DFT results

According to SevenNet-0 (machine-learned potential), Hf4CP in I41md has an enthalpy of formation of -0.69 eV per atom.
According to SevenNet-0 (machine-learned potential), CuScTe2 in I-42d has an isotropic shear modulus μ (Hill approximation) of 9.43 GPa, a Young's modulus (Voigt–Reuss–Hill average) of 26.52 GPa, a C11 of 56.24 GPa, a C12 of 44.59 GPa, a C13 of 42.13 GPa and a C33 of 53.64 GPa.
According to GGA-PBEsol, AuMn₄Ta in #216 has a net magnetic moment μ of 0.26 μ_B/atom.
At the GGA-PBEsol level, Al₆Si₅ in #167 (uniaxial strain ε = -1% along [0001]) shows a harmonic average of the effective mass of holes over crystal directions of 0.349 mₑ, an E_strain of 0.893 meV per atom and a uniaxial stress (tension positive) of -1.463 GPa.
At the r²SCAN level, Zn₃MgEu₄Ge₄ in #44 shows a net magnetic moment μ of 2.34 μ_B/atom.
At the MACE-MPA-0 (machine-learned potential) level, ZnCrHf₂ in #123 shows a volume of 17.6 Å³/atom.
According to HSE, PtPdSi₂ in #99 has a volume of 14.2 Å³/atom.
At the LDA level, BiOsSr₂O₆ in #148 shows a computed band gap of 0.00 eV.
According to HSE, Pb₂TiCaO₆ in #216 has an enthalpy of formation of -1.96 eV per atom.
At the r²SCAN level, GdVO4 in I41/amd (-2.4% uniaxial strain along [001], other dimensions held) shows a net magnetic moment μ of 1.17 μ_B/atom.
According to PET-OMAD-S (machine-learned potential), NbTi₃C₂N₂ in #166 (remark: without LO-TO splitting) has an ω_max(Γ) of 690 cm⁻¹.
At the GGA-PBEsol level, LuTaO4 in Cmc21 shows an isotropic shear modulus μ (Hill approximation) of 66.01 GPa, a Young's modulus (Voigt–Reuss–Hill average) of 164.2 GPa, a Poisson's ratio from the Hill-averaged bulk and shear moduli of 0.244, a longitudinal wave speed c_L in a polycrystal of 4.671 km s⁻¹ and a transverse acoustic velocity v_T in polycrystalline form of 2.718 km s⁻¹.
At the HSE level, Nb3Mn5Co3Zn in P3m1 shows a net magnetic moment μ of 0.92 μ_B/atom.
According to r²SCAN, PtAgCsF₆ in #149 has a volumetric mass density of 4.806 g/cm3, an average distance from each atom to its closest neighbor of 2.124 Å, a lattice parameter along the a axis of 6.036 Å, a c of 6.021 Å and a ⟨d⟩ from the Cs site to its 6 NNs of 2.970 Å.
At the r²SCAN level, Zr₂CaSrO₆ in #123 shows a volume of 14.1 Å³/atom.
According to AM05+SOC, CoCuAl in I4mm has an electronic DOS in a window of about ±0.2 eV centered on the Fermi energy of 0.514 states/eV per atom.